We ran HSE06 on HfS2 in Pbca and found that its calculated smallest direct gap is 2.117 eV.

We ran DD-r2SCANH on CsK2Br3 in Immm and found that its calculated smallest direct gap is 7.456 eV.